DFT results

With r2SCAN on r2SCAN+rVV10 geometries, we obtain for a polar o-phase (Pca21) HfO₂ (010) film with 6 layers of metal ions and vacuum on both sides (polar along c, each face carrying 1 HF per 26 Å² surface cell) (remark: not checked against measurements; the bare film is only metastable) a ΔE per adsorbed HF with respect to the clean film (negative when adsorption is favored) of -2.492 eV.

With r²SCAN, we obtain for a hydroxyl's H at interstitial H (charge -1; with two electrons trapped on metals) in amorphous In-Ga-Zn oxide (In:Ga:Zn = 10:1:1) (remark: such values missed their lab check, which had only other elements; a learned potential made the glass; most sites may ionize in a larger cell; some sites aren't minima in HSE06; most sites include a lasting rearrangement of the glass; most sites are probably less stable than at charge +1) a ²H nuclear quadrupole coupling constant C_Q for H on O coordinated to 2 In and 1 Zn (mean absolute value, 8 sites) of 0.248 MHz and a mean absolute value of C_Q(H-2) over the 10 sites where its O neighbour is bonded to 3 In of 0.251 MHz.

With B2GP-PLYP-D3(BJ)//ωB97X-D3(BJ), we obtain for the reaction Cr(C₂H₄)(CO)₅(g) + e⁻ → Cr(C₂H₄)(CO)₄⁻(g) + CO⁺(g) + e⁻ (remark: not checked against measurements; spin-contaminated) a reaction threshold energy from thermochemistry at 0 K of 14.45 eV.

Calculations on the MoSi₂(112) surface reaction SiH₃CH₃* → SiH₂CH₃* + H* (tetragonal structure, Si-terminated slab, 16.9 at./nm² of preadsorbed Si) (lateral cell area: 1.24 nm²) with harmonic transition-state theory on rev-vdW-DF2 (remark: this method missed its lab check on clean surfaces' barriers; the surface itself rearranges; the layer rearranges into a lower form than its reference; the layer has a lower arrangement that the search missed; counts from the reactant's rearranged layer) yield a log10 of the forward rate constant in s⁻¹ at 200 °C of 8.8, a log10 of the forward rate constant in s⁻¹ at 300 °C of 9.3 and a log10 of the forward rate constant in s⁻¹ at 400 °C of 9.7.

With r2SCAN on HSE06 geometries, we obtain for the complex formed by Ti at the Si position and a Si-on-N antisite (Ti_{Si}–Si_{N}) in beta-Si₃N₄ [P6₃/m] (charge +2, spin 3/2, on the N site with 3 Si at a mean 1.74 Å, about Cs symmetry, nucleus: Si with 4 N at 1.73 to 1.74 Å, 4.85 Å from the atom with the most spin, mean of 2 alike) (remark: the ground state is unsure; the isotropic part lacks core polarization) an isotropic HFCC of ²⁹Si of -6.09 MHz and an anisotropic ²⁹Si hyperfine constant b (A∥ = a + 2b) of -0.53 MHz.

With HSE06 ΔSCF on r2SCAN+rVV10 geometries, we obtain for an O atom (in C5HF6O2; bonded to C, and to Y of the surface; one of 2 alike) of reacted hexafluoroacetylacetone (enol) (split into C5HF6O2 (on Y) and H (on O)) on fluorinated bixbyite Y2O3(111), with 3.1 bridging F per nm² (coverage 0.52 per nm²) (remark: not checked against measurements; other products may be lower; less sure, as electrons probably drifted into a level that the hole pulls down) a ΔEB(O 1s) vs. O bonded to C in gas-phase Hhfac of -1.89 eV.

Calculations on an O atom (bonded to 4 Zn; 2.93 Å from the defect) at interstitial H (charge -1; as a hydroxyl; nearest metals Zn at 2.4 Å, Zn at 2.5 Å, Zn at 2.5 Å, Zn at 2.8 Å and Zn at 3.1 Å) in amorphous gallium zinc oxide with an atomic Ga:Zn ratio of 1:5 with r²SCAN (remark: such values missed their lab check; a learned potential made the glass; it may ionize in a larger cell; metals trap two of the electrons, and in HSE06 such forms are almost never as stable as charge +1) yield a ¹⁷O quadrupolar coupling constant C_Q of 2.21 MHz and a quadrupolar asymmetry of 0.68.

Calculations on the complex formed by Ca at the Al position and C at the N position (Ca_{Al}–C_{N}) in AlN (charge 0, atom: Ca with 4 N at 2.20 to 2.89 Å and 1 C at 2.22 Å, part of the defect) with PBEsol ΔSCF on r2SCAN geometries (remark: such values missed their lab check, which had only other elements) yield a Ca 2p XPS chemical shift vs. Ca on the Al site (q = -1) of 0.98 eV.

Calculations on the reaction O-H* + CoCp(CO)2 → O-Co(CO)2* + CpH (first ligand exchange) on α-cristobalite SiO₂(101) surface with a single-silanol density of 4.9 nm⁻² (lateral cell area of 1.63 nm²) with ωB97M-V//r2SCAN+rVV10 (remark: not checked against measurements) yield a ΔE_ads before reaction (negative if bound) of -0.74 eV, a reaction energy after desorption of the gaseous product, relative to the separated reactants of 0.84 eV, an overall reaction energy at the best site found, separated reactants to separated products of 0.40 eV, an E(adsorbed products) − E(separated reactants), before desorption of 0.49 eV and a desorption energy of the gas-phase product of 0.35 eV.

With ωB97M-V/C-PCM//B3LYP-D4, we obtain for HF₂⁻-mediated Zr–O bond cleavage in the ZrF₃-OSi(OH)₃ cluster model of zirconium silicate in aqueous solution (pathway other than the lowest located, new ligand first coordinates at the metal center, 3 additional waters treated explicitly, 1 molar etchant) (remark: this method missed its lab check; the metal has fewer neighbors than in many solids, so may react far more easily than its film; the metal may hold too few waters; ωB97M-V's barriers on metals are below measured ones; forms with a further bridge, which can be much lower, were left out) a largest free energy barrier at 25 °C measured from the reactants or any preceding minimum of 46.8 kJ/mol.

Calculations on a surface Co atom (bonded to 7 Si, and to Br of the adsorbate; 0.5 Å below the adsorbate-free surface's top heavy atom; one of 2 alike) beside reacted SiBr4 (split into Br2Si (on Co and Si) and 2 × Br (on Co and Si)) on adsorbate-free CoSi₂(111) cut to expose an intact Si-Co-Si sandwich layer (surface concentration Γ = 0.91 nm⁻²) with r2SCAN on r2SCAN+rVV10 geometries (remark: other products may be lower) yield a Bader charge on Co in the ground state of -0.89 e, a net Bader charge of the core-ionized cobalt atom, core-hole charge included of -0.62 e and a spread of the Co 2p3/2 initial-state shifts across like atoms (highest minus lowest) of 0.07 eV.

With r²SCAN, we obtain for a Zn atom (bonded to 4 O; 3.81 Å from the defect) at interstitial H (charge -1; as H on metal; nearest metals Zn at 1.6 Å, Zn at 1.7 Å, Zn at 2.0 Å, Zn at 2.7 Å and Zn at 3.4 Å) in amorphous gallium zinc oxide with an atomic Ga:Zn ratio of 1:2 (remark: such values missed their lab check; a learned potential made the glass; usually not the lowest form at this charge) a ⁶⁷Zn NQCC (C_Q) of -7.8 MHz and a quadrupolar asymmetry of 0.44.

Calculations on an MFM capacitor at V = 0 (film: Pca21 ZrO₂ (001), both electrodes: Mo (110)) (8 cation planes thick, bcc Mo strained to fit the film, abrupt single-domain model, polarization counted from cubic fluorite, with 1/2 N added for each outermost cation at its top interface, polarized toward the top interface, at the interface that the polarization points away from) with r2SCAN+rVV10 (remark: not checked against measurements) yield an interfacial separation (outermost film cations to first electrode plane) of 2.77 Å, a corrugation of the electrode plane nearest the film of 0.26 Å, an area-normalized Bader charge of the adjacent half-electrode of 2.95 e/nm², a ⟨q_Bader⟩ of the film's outermost O atoms of -1.25 e and a maximum O–cation rumpling at the film's termination (positive for O outward) of 1.48 Å.

Calculations on the P–vacancy complex in Al [Fm-3m] (P neighboring 12 Al, incl. vacancy formation, μ_P from P2(g)) with r²SCAN (remark: not checked against measurements) yield a solution energy E_sol excluding zero-point energy of -0.26 eV and an E_sol (with ZPE) of -0.28 eV.

Calculations on the complex formed by Mg at the Ga position and Hf at the Ga position (Mg_{Ga}–Hf_{Ga}) in monoclinic Ga₂O₃ (charge +1, spin 1/2, on the Ga site with 6 O at a mean 2.00 Å and the Ga site with 6 O at a mean 2.00 Å, about C1 symmetry, nucleus: O with 2 Ga at 1.81 to 1.82 Å and 1 Mg at 1.98 Å, 2.89 Å from the atom with the most spin) with DD-PBE0 on HSE06 geometries yield a ¹⁷O isotropic hyperfine coupling constant of -4.68 MHz, an anisotropic ¹⁷O hyperfine coupling constant b (A∥ = a + 2b) of -4.50 MHz, a ¹⁷O quadrupole coupling constant of 5.67 MHz and a ∫(ρ↑ − ρ↓) dV over the atom's Voronoi cell of 0.024 electrons.

With optB88-vdW//rev-vdW-DF2, we obtain for WOCl₄* dissociation into WCl₄* and O* on the Si-terminated (112) surface of tetragonal WSi₂ with 6.4 preadsorbed Cl atoms per nm² (lateral cell area: 1.24 nm²) (remark: the same calculation in rev-vdW-DF2 missed its lab check on clean surfaces' barriers; the layer has a lower arrangement that the search missed; the saddle has no imaginary mode on a rigid slab; the surface itself rearranges; the layer rearranges into a higher form than its reference, and a lower one may exist; may include a further rebuilding of the surface; the clean surface was searched harder than the layer; DFT didn't follow the whole path; the saddle is mainly another motion than the bond's breaking; it binds differently on the clean surface) a transition-state energy relative to that on the clean surface, both referenced to the gas phase of 2.13 eV.

With ωB97M-V/SMD//B3LYP-D4, we obtain for HCl-induced Hf–O bond scission in Hf(OSiH₃)₂(OH)-OSiH₃ (a cluster representing hafnium silicate) in water (3 extra explicit H2O, [preassociated etchant] = 1 M, via initial coordination of the entering group to the metal) (remark: this method missed its lab check; the change with temperature is unreliable; the metal has fewer neighbors than in many solids, so may react far more easily than its film; the metal may hold too few waters; ωB97M-V's barriers on metals are below measured ones; forms with a further bridge, which can be much lower, were left out) a largest free energy barrier at 80 °C measured from the reactants or any preceding minimum of 63.8 kJ/mol and a log10(k_Eyring/s⁻¹) per bond at 80 °C with 1 mol/L pre-associated etchant of 3.4.

With TASK, we obtain for an N vacancy with added 2 H near the interface of pseudomorphic Al0.25Ga0.75N on GaN(0001) (distance from interface 1 1.6 Å, within GaN, (0001) Ga-face in contact with Al₀.₂₅Ga₀.₇₅N) (remark: one site in one model; a metastable level in HSE06; the same calculation in HSE06 missed its lab check) a +1/0 trap level above the GaN valence band edge of 3.09 eV and a 0/-1 trap level above the GaN valence band edge of 2.74 eV.

Calculations on the H interstitial near the amorphous HfO₂/monolayer WSe₂ interface (0.4 Å into monolayer WSe₂ from interface 2, bonded to 1 O in charge state +1 and to 2 Hf in charge state -1) with HSE06+D3(BJ) (remark: one site in one model; its depth differs with its charge) yield a total spin magnetisation in charge state -1 of 0.00 μB, a d_min of the H atom (bond to Hf, q = -1) of 2.042 Å and an atomic charge of H in the intrinsic atomic orbital basis, charge state -1 of -0.31 e.

With PBE0-D3(BJ)//ωB97X-D3(BJ), we obtain for the gas-phase dissociative ionization e⁻ + VCl3(OSiMe3) → VCl2(OSiMe3)⁺ + Cl + 2 e⁻ (remark: not checked against measurements) a reaction threshold energy from thermochemistry at 0 K of 11.32 eV.

With r²SCAN, we obtain for the complex formed by the Al vacancy and interstitial O (V_{Al}–Oᵢ) in Al₅W [P6₃22] (vacancy on the 2b Al site, in a hole beside the vacant site) a ΔV_rel, 216-site supercell of 4.8 Å³, a d_min(defect–Al) of 1.81 Å and an offset of the O atom from the centre of the vacant lattice site of 2.37 Å.

With optB86b-vdW, we obtain for monolayer PtSSe on monolayer GaS, S-Pt-Se from the bottom, in AbbA BaC stacking (stacking written from the bottom layer up, anion sites capitalized, lattice mismatch fully accommodated by strain) (remark: not checked against measurements) an E_VBM − E_vac (top side) of -5.390 eV and a conduction band edge with respect to the vacuum level above the slab of -4.231 eV.

With r2SCAN+rVV10//rev-vdW-DF2, we obtain for NbI₅ on Si-terminated NbSi₂(10-12) with a preadsorbed CH₃ density of 6.5 × 10¹⁴ cm⁻² (lateral cell area: 1.53 nm²) (remark: the same calculation in rev-vdW-DF2 missed its lab check on clean surfaces; the surface itself rearranges; includes a transfer of charge that depends on the cell, and is probably overstated; may include a further rebuilding of the surface) an energy of adsorption (negative = exothermic) of -1.38 eV.

With PBEsol on r2SCAN+rVV10 geometries, we obtain for a free-standing (0001) film of 6 cation layers cut from wurtzite (P63mc) ZnO (2×2 cell, with 3 × (NH2⁻ added on the positive face and H⁺ added on the negative face) per 36 Å² cell) (remark: not checked against measurements; the relaxation didn't fully converge; unsure, as the film's gap is nearly or fully closed in r2SCAN+rVV10; includes the effect of the field from its faces' net charge) a surface excess energy per unit area relative to the parent crystal and gaseous NH₃ at 0 K, averaged over both sides of 0.924 J/m2 and an energy relative to bulk wurtzite (P63mc) and isolated NH₃ at 0 K of 173.7 meV per cation.